Hf2Zr5C3N4 (#8) / r²SCAN+SOC / electronic density of states near the Fermi level (within about 0.4 eV) 0.219 states/eV per atom
1T-VS2 (P-3m1), Fe substituting for V, 11.1% Fe / rVV10 / electronic density of states near the Fermi level (within about 0.4 eV) 0.583 states/eV per atom / degree of spin polarisation around E_F 12.22 % / M_tot per cell 2.999 μ_B / maximum spin magnetic moment on a single atom 0.502 μ_B
Zr5InPb3 intermetallic (#193), Zn-for-In substitution (Zn(In)), 1 out of 4 / DFT-PBEsol / electronic density of states near the Fermi level (within about 0.4 eV) 0.679 states/eV per atom
neptunium osmium silicide NpOs2Si2 (#139), Pt-for-Os substitution (Pt(Os)), 1 out of 10 / DFT (LDA) / electronic density of states near the Fermi level (within about 0.4 eV) 1.685 states/eV per atom / degree of spin polarisation around E_F 69.23 % / M_tot per cell 16.52 μ_B / maximum spin magnetic moment on a single atom 3.246 μ_B